First-principles data

## tetragonal Be₄CMg₂O₄ [I4/mmm]
HSE06 results
calculated minimum direct band gap: 3.37 eV

## monoclinic Fe₂Se₃V [P2₁/m]
Boltzmann equation in r²SCAN+rVV10 results
Wigner coherence term as a fraction of the total lattice thermal conductivity at room temperature (r2SCAN, Boltzmann transport): 2.15 %
mean fractional phonon linewidth at room temperature from r²SCAN Boltzmann transport calculations: 1.44 %

## As2Te2O9 [R-3c]
r2SCAN results
incompressibility: 120 GPa

## monoclinic PbSe₄Sn₃ [Pm]
r²SCAN+rVV10 results
net magnetization: 0.00 μB/atom

## Sn3Ge [P-4m2]
r2SCAN results
volume: 32.0 Å^3/atom

## rhombohedral AgSbTe₃ [R3m]
HSE06+D3 results
B (HSE06): 65 GPa
modulus of rigidity from HSE06: 13 GPa
Young's modulus E from the HSE06 hybrid functional: 37 GPa

## orthorhombic Ca₂O₄Pb [Pbam], temperature: 300
r²SCAN+rVV10 results
r2SCAN Boltzmann-transport lattice thermal conductivity κ_l along the best-conducting direction at room temperature: 12.74 W m-1 K-1
Tr(κ_L)/3 of the isotopically pure material at room temperature (BTE, r2SCAN functional): 8.79 W m-1 K-1
r2SCAN BTE 4ph share of heat-carrying phonon scattering at room temperature: 6.2 %
cutoff MFP giving half of the total lattice thermal conductivity at room temperature by the BTE with the r2SCAN meta-GGA: 34.3 nm
lattice thermal conductivity along the a axis at room temperature from the Boltzmann transport equation with r2SCAN: 6.70 W m-1 K-1
b-axis lattice thermal conductivity at room temperature from the Boltzmann transport equation with r2SCAN: 6.73 W m-1 K-1

## RbCu2VTe4 [Ama2]
r²SCAN+rVV10 results
net magnetization: 0.00 μB/atom

## tetragonal Bi₂O₂Te [I4/mmm], gap: HSE06
Meep, on r²SCAN with the gap of HSE06 results
best focus (BF) difference between two pitches on the photomask: 10.8 nm
image contrast of the mask's dense lines: 93.3 %

## FePtSb2Te2 [P21], temperature: 300
Boltzmann equation in PET-MAD, on a structure that the potential relaxed and DFT didn't results
isotropic average of the lattice thermal conductivity κ_l at room temperature from MLP-based BTE calculations: 10.40 W m-1 K-1
lattice thermal conductivity along the most conductive direction at room temperature from the Boltzmann transport equation with a machine-learned potential: 10.61 W m-1 K-1
LTC in the most thermally resistive direction at room temperature from the phonon Boltzmann equation with MLIP force constants: 10.10 W m-1 K-1
ratio of largest to smallest principal lattice thermal conductivity at room temperature from the phonon Boltzmann equation with a machine-learnt potential: 1.05
average lattice thermal conductivity without isotope scattering at room temperature from the Boltzmann transport equation with a machine-learned interatomic potential: 10.59 W m-1 K-1
mean frequency-normalised phonon linewidth at room temperature from MLIP-based Boltzmann transport: 0.50 %

## rhombohedral Sc₂Se₃ [R3̄m]
r2SCAN results
incompressibility: 26 GPa

## rhombohedral Bi₂GeTe₄ [R3̄m]
HSE06+D3 results
net magnetization: 0.00 μB/atom